Formula & Space group & Theory & Remark & Energy of mixing from In5As3Sb2 and Al5As3Sb2 in the Cm structure [meV/atom] \\
\hline
AlIn4As3Sb2 & Cm, monoclinic & PBEsol & - & 5.438 \\
Al4InAs3Sb2 & Cm & PBE+D3(BJ) & doubtful: it includes the strain energy of another functional's geometry & 8.407 \\